Calculated properties

| crystal | symmetry | functional | result |
|---|---|---|---|
| Rb2NaPuBr6 | P21/c | r²SCAN+U | size of the spin moment per plutonium atom with spin-orbit interaction included 4.65 μ_B; net spin magnetisation including spin-orbit coupling 4.86 μB per formula unit |
| Zr4CoIr | I422 | r²SCAN | size of the spin moment per cobalt atom with spin-orbit interaction included 0.91 μ_B |
| ZrMn2Pt9 | P4/mmm | r²SCAN | size of the spin moment per manganese atom with spin-orbit interaction included 4.09 μ_B; net spin magnetisation including spin-orbit coupling 9.34 μB per formula unit |
| Nb4FeBi2 | I4/mcm | r²SCAN | size of the spin moment per iron atom with spin-orbit interaction included 2.45 μ_B |
| Na4Sc3PuS8 | R-3m | r²SCAN | size of the spin moment per plutonium atom with spin-orbit interaction included 4.46 μ_B; net spin magnetisation including spin-orbit coupling 4.85 μB per formula unit |
| YPu5P6 | C2/m | r²SCAN | size of the spin moment per plutonium atom with spin-orbit interaction included 4.43 μ_B; net spin magnetisation including spin-orbit coupling 23.89 μB per formula unit |
| Th2Fe2Sn2C | C2/m | r²SCAN | size of the spin moment per iron atom with spin-orbit interaction included 2.12 μ_B |
| Ga2UCl6 | P2_1/c | r²SCAN+U | size of the spin moment per uranium atom with spin-orbit interaction included 1.77 μ_B; net spin magnetisation including spin-orbit coupling 1.91 μB per formula unit |
| NaAg2IrCl8 | P2/m | r²SCAN+rVV10 | size of the spin moment per silver atom with spin-orbit interaction included 0.18 μ_B; net spin magnetisation including spin-orbit coupling 1.08 μB per formula unit |
| KMgNpCl6 | P-31c | r²SCAN+rVV10 | size of the spin moment per neptunium atom with spin-orbit interaction included 3.56 μ_B; net spin magnetisation including spin-orbit coupling 3.88 μB per formula unit |
| Cs2TlVBr6 | Fm-3m | r²SCAN+U+rVV10 | size of the spin moment per vanadium atom with spin-orbit interaction included 1.86 μ_B |
| Ni5Pt | Cm | r²SCAN | size of the spin moment per nickel atom with spin-orbit interaction included 0.85 μ_B; size of the spin moment per platinum atom with spin-orbit interaction included 0.34 μ_B; net spin magnetisation including spin-orbit coupling 4.22 μB per formula unit |